Calculated properties

When melilite-type Ba$_2$CdGe$_2$O$_7$ (on the lattice of Ba2CuGe2O7) is calculated with DFT (PBEsol), the m$_e$* is 0.38 m₀.

When NbMoB2 (Amm2) is calculated with SevenNet-0 (machine-learned potential), the bulk modulus is 272 GPa.

When MnTaNb (P3m1) is calculated with WC, the density of states N(E) averaged over approximately E$_F$ ± 0.2 eV is 0.734 states/eV per atom and the average v$_F$ is 4.467 10⁵ m/s.

When AgNi$_8$CuSn$_2$ (P3m1) is calculated with RPA@r²SCAN, the ΔH$_f$ is 0.0 eV/atom.

We ran PET-OMat-S (machine-learned potential) on Y$_4$AuAl$_3$ (Pmm2) and found that its ΔH$_f$ is -0.5 eV/atom.

We ran rVV10 on HfVS$_2$Se$_2$ (P$\bar{3}$m1) and found that its elastic modulus C$_{13}$ is 12.56 GPa, its elastic modulus C$_{33}$ is 45.14 GPa, its elastic modulus C$_{44}$ is 12.14 GPa, its maximum local spin moment is 1.182 Bohr magnetons and its Hill-averaged Poisson ratio is 0.246.

When calcium fluosilicate (CaSiF6) (R-3) (uniaxial strain ε = -2% along [0001]) is calculated with DFT (PBEsol), the strong-absorption edge at α = 10 × 10⁴ cm⁻¹ is 8.871 eV, the 589 nm reflectivity is 2.735 %, the real part of the complex refractive index at 589 nm is 1.396, the extinction coefficient κ (λ = 589 nm) is 0.000, the real part of the complex refractive index at 193 nm is 1.482 and the extinction coefficient κ (λ = 193 nm) is 0.000.

We ran AM05 on Mn$_4$FePtNi$_4$ (P4mm) (+1.6% biaxial strain in the (001) plane, other dimensions held) and found that its magnetic moment per atom is 2.0 Bohr magnetons per atom.